Simulation summary

1. calcium palladium tin germanide (Ca$_2$Pd$_2$Sn$_3$Ge) (Cm): DFT-r2SCAN mean distance from Sn to its 12 nearest neighbours 3.190 Å, mean distance from Ge to its 12 nearest neighbours 3.135 Å